Simulation summary

1. amorphous HfO2 with 6.7 OH per nm², then with OH replaced by Cl at 6.7 per nm², recoil ejection of HfCl from the surface, outward-normal kick to the whole HfCl group incl. shared ligands, 3 Hf-O, 3 Hf-Cl and 1 Cl-Hf bonds to the surface, Hf 3.66 Å below the highest atom, 1.19 nm² cell, 0 K: RPBE on r2SCAN geometries (remark: not checked against measurements; a learned potential made the glass) energy cost of removing a neutral HfCl group with both fragment and surface held rigid 16.47 eV